[DFT-r2SCAN] AgAuCuPSe4 (space group I-4, #82): ρ_calc = 6.417 g/cm^3, mean nearest-neighbor separation = 2.374 Å, a = 5.909 Å, lattice constant c = 10.60 Å, average distance from Ag to its 4 nearest neighbors = 2.684 Å, average distance from Au to its 4 nearest neighbors = 2.593 Å
[DFT-HSE06] Ba2NiAgN (space group P4/mmm): calculated electronic band gap = 0.0 eV